{"compound": "BiNbO4 (bismuth orthoniobate)", "space_group": "Cmc21, No. 36", "system": "(001) plane strained biaxially by -1.5%", "method": "MACE-MPA-0 (machine-learned potential)", "ΔE vs. the undeformed cell [meV atom⁻¹]": 4.279, "average in-plane stress (σ_xx + σ_yy)/2 (tensile > 0) [GPa]": -3.136}
{"compound": "tetragonal CaTiO3", "space_group": "I4/mcm", "system": "-1.5% biaxial strain in the (001) plane", "method": "DFT (PBEsol)", "ΔE vs. the undeformed cell [meV atom⁻¹]": 5.331, "average in-plane stress (σ_xx + σ_yy)/2 (tensile > 0) [GPa]": -5.140}
{"compound": "Sb2Te3", "space_group": "R-3c", "system": "+2% uniaxial strain along [1-100]", "method": "TM", "ΔE vs. the undeformed cell [meV atom⁻¹]": -2.261, "stress along the uniaxial loading direction (positive for tension) [GPa]": -0.035}
{"compound": "Mg6Si2NF", "space_group": "Fm-3m, No. 225", "system": "(111) plane strained biaxially by +0.8%", "method": "DFT (PBEsol)", "ΔE vs. the undeformed cell [meV atom⁻¹]": 0.911, "average in-plane stress (σ_xx + σ_yy)/2 (tensile > 0) [GPa]": 1.161}
{"compound": "wurtzite-derived Mg2PN3", "system": "uniaxial [010] strain of +1.2%", "method": "PET-OMAD-S (machine-learned potential)", "ΔE vs. the undeformed cell [meV atom⁻¹]": 0.918, "stress along the uniaxial loading direction (positive for tension) [GPa]": 2.297}
{"compound": "ordered Al0.25In0.75Br3", "space_group": "C2, No. 5", "system": "(100) plane strained biaxially by +2.4%", "method": "rev-vdW-DF2", "ΔE vs. the undeformed cell [meV atom⁻¹]": 4.927, "average in-plane stress (σ_xx + σ_yy)/2 (tensile > 0) [GPa]": 1.123}
{"compound": "RuNiCu intermetallic", "space_group": "Imm2, No. 44", "system": "uniaxial [010] strain of +1.6%", "method": "PET-OMAD-S (machine-learned potential)", "ΔE vs. the undeformed cell [meV atom⁻¹]": 1.230, "stress along the uniaxial loading direction (positive for tension) [GPa]": 2.110}
{"compound": "Ge2Te5", "space_group": "C2/m, No. 12", "system": "under +1.8% shear between [100] and [010]", "method": "optPBE-vdW", "ΔE vs. the undeformed cell [meV atom⁻¹]": 0.457, "shearing stress (τ) [GPa]": 0.240}
{"compound": "sigma-phase Ta2Al", "system": "(001) plane strained biaxially by -2.4%", "method": "EAM (force field)", "ΔE vs. the undeformed cell [meV atom⁻¹]": 17.69, "average in-plane stress (σ_xx + σ_yy)/2 (tensile > 0) [GPa]": -6.650}
{"compound": "In3Al2N2P3", "space_group": "R3m, No. 160", "system": "(0001) plane strained biaxially by -2%", "method": "PET-MAD-S 1.6 (machine-learned potential)", "ΔE vs. the undeformed cell [meV atom⁻¹]": 9.803, "average in-plane stress (σ_xx + σ_yy)/2 (tensile > 0) [GPa]": -4.114}
{"compound": "SrO4 (strontium superoxide)", "space_group": "C2/c, No. 15", "system": "under +1.2% shear between [100] and [010]", "method": "MACE-MPA-0 (machine-learned potential)", "remark": "doubtful: it relaxed to a cell whose proportions differ from the given one's by over 8%", "ΔE vs. the undeformed cell [meV atom⁻¹]": 0.059, "shearing stress (τ) [GPa]": 0.115}
{"compound": "HRhS2", "space_group": "Pmn21", "system": "+0.8% biaxial strain in the (010) plane", "method": "DFT-LDA", "ΔE vs. the undeformed cell [meV atom⁻¹]": 1.040, "average in-plane stress (σ_xx + σ_yy)/2 (tensile > 0) [GPa]": 1.556}
{"compound": "ZrSPo", "space_group": "Pnma, No. 62", "system": "uniaxial strain ∥ [100]: +3%, transverse dimensions constant", "method": "r2SCAN+D3(BJ)", "ΔE vs. the undeformed cell [meV atom⁻¹]": 6.694, "stress along the uniaxial loading direction (positive for tension) [GPa]": 2.486}
{"compound": "SiF4 (tetrafluorosilane)", "space_group": "C2/c, No. 15", "system": "(001) plane strained biaxially by +2%", "method": "r2SCAN+D3(BJ)", "ΔE vs. the undeformed cell [meV atom⁻¹]": 0.683, "average in-plane stress (σ_xx + σ_yy)/2 (tensile > 0) [GPa]": 0.385}
{"compound": "Cs4Tl4Te4SeS", "space_group": "P-1, No. 2", "system": "(001) plane strained biaxially by -1.5%", "method": "PET-OMat-S+D3(BJ) (machine-learned potential)", "ΔE vs. the undeformed cell [meV atom⁻¹]": 0.692, "average in-plane stress (σ_xx + σ_yy)/2 (tensile > 0) [GPa]": -0.170}
{"compound": "Ag3HfF7", "space_group": "Cm", "system": "+2.4% uniaxial strain along [100], other dimensions held", "method": "SevenNet-0 (machine-learned potential)", "ΔE vs. the undeformed cell [meV atom⁻¹]": 1.358, "stress along the uniaxial loading direction (positive for tension) [GPa]": 1.107}
{"compound": "hexagonal lanthanum(III) oxide", "space_group": "P-3m1, No. 164", "system": "under +4.5% shear between [1-100] and [0001]", "method": "PBEsol+D3(BJ)", "ΔE vs. the undeformed cell [meV atom⁻¹]": 7.268, "shearing stress (τ) [GPa]": 3.334}
{"compound": "ZrHfSe2Te2", "space_group": "P2/m, No. 10", "system": "uniaxial [100] strain of -1.5%", "method": "r2SCAN+rVV10+SOC", "ΔE vs. the undeformed cell [meV atom⁻¹]": 0.705, "stress along the uniaxial loading direction (positive for tension) [GPa]": -0.533}
{"compound": "full-Heusler Co2FeAl", "system": "+2.4% biaxial strain parallel to (110), zero out-of-plane strain", "method": "EAM (force field)", "ΔE vs. the undeformed cell [meV atom⁻¹]": 15.51, "average in-plane stress (σ_xx + σ_yy)/2 (tensile > 0) [GPa]": 7.593}
{"compound": "zirconium cobalt silicide (ZrCoSi)", "space_group": "Pnma, No. 62", "system": "(100) plane strained biaxially by +1.5%", "method": "PET-OMAD-S (machine-learned potential)", "ΔE vs. the undeformed cell [meV atom⁻¹]": 5.957, "average in-plane stress (σ_xx + σ_yy)/2 (tensile > 0) [GPa]": 4.308}
{"compound": "ZrS2I2", "space_group": "P-1, No. 2", "system": "(001) plane strained biaxially by +0.5%", "method": "r2SCAN+D3(BJ)", "ΔE vs. the undeformed cell [meV atom⁻¹]": 0.265, "average in-plane stress (σ_xx + σ_yy)/2 (tensile > 0) [GPa]": 0.321}
{"compound": "indium titanium oxide (In2Ti2O7)", "space_group": "C2/m, No. 12", "system": "+2% biaxial strain parallel to (001), zero out-of-plane strain", "method": "vdW-DF", "ΔE vs. the undeformed cell [meV atom⁻¹]": 9.519, "average in-plane stress (σ_xx + σ_yy)/2 (tensile > 0) [GPa]": 4.973}
{"compound": "NaLiB2C2", "space_group": "P-6m2, No. 187", "system": "uniaxial [0001] strain of +3%", "method": "r2SCAN meta-GGA", "remark": "doubtful", "ΔE vs. the undeformed cell [meV atom⁻¹]": 4.840}
{"compound": "In2Al6Sb5As3", "space_group": "P3m1, No. 156", "system": "-1.5% biaxial strain parallel to (0001), zero out-of-plane strain", "method": "PET-OMAD-S (machine-learned potential)", "ΔE vs. the undeformed cell [meV atom⁻¹]": 5.086, "average in-plane stress (σ_xx + σ_yy)/2 (tensile > 0) [GPa]": -2.001}
{"compound": "Pu2O2S (plutonium(III) oxysulfide)", "space_group": "P-3m1, No. 164", "system": "uniaxial [0001] strain of +1.6%", "method": "MACE-MPA-0 (machine-learned potential)", "ΔE vs. the undeformed cell [meV atom⁻¹]": 2.051, "stress along the uniaxial loading direction (positive for tension) [GPa]": 2.392}
{"compound": "wurtzite indium(III) phosphide", "system": "under +2.25% shear between [0001] and [1-100]", "method": "SevenNet-l3i5 (machine-learned potential)", "ΔE vs. the undeformed cell [meV atom⁻¹]": 1.329, "shearing stress (τ) [GPa]": 0.715}
{"compound": "cesium rubidium platinum hydride (CsRbPtH4)", "space_group": "I-4m2, No. 119", "system": "uniaxial [100] strain of +1%", "method": "r2SCAN meta-GGA", "ΔE vs. the undeformed cell [meV atom⁻¹]": 0.069, "stress along the uniaxial loading direction (positive for tension) [GPa]": 0.100}
{"compound": "ordered Mo0.25W0.75Te2", "space_group": "Imm2, No. 44", "system": "(010) plane strained biaxially by -1%", "method": "rev-vdW-DF2", "ΔE vs. the undeformed cell [meV atom⁻¹]": 2.546, "average in-plane stress (σ_xx + σ_yy)/2 (tensile > 0) [GPa]": -1.585}
{"compound": "Ga4NP2As", "space_group": "Cm, No. 8", "system": "uniaxial [001] strain of +1.5%", "method": "r2SCAN meta-GGA", "ΔE vs. the undeformed cell [meV atom⁻¹]": 1.917, "stress along the uniaxial loading direction (positive for tension) [GPa]": 2.289}
{"compound": "cadmium zinc tungsten oxide (Cd2ZnWO6)", "space_group": "P21/c, No. 14", "system": "under +1.5% shear between [001] and [010]", "method": "r2SCAN meta-GGA", "ΔE vs. the undeformed cell [meV atom⁻¹]": 0.499, "shearing stress (τ) [GPa]": 0.930}
{"compound": "barium cadmium arsenide (Ba2CdAs2)", "space_group": "Ibam, No. 72", "system": "under +3% shear between [001] and [010]", "method": "DFT (PBEsol)", "ΔE vs. the undeformed cell [meV atom⁻¹]": 1.233, "shearing stress (τ) [GPa]": 0.414}
{"compound": "Y2SeO6", "space_group": "I-42m", "system": "-3% biaxial strain in the (110) plane, other dimensions held", "method": "DFT (PBEsol)", "ΔE vs. the undeformed cell [meV atom⁻¹]": 27.03, "average in-plane stress (σ_xx + σ_yy)/2 (tensile > 0) [GPa]": -11.31}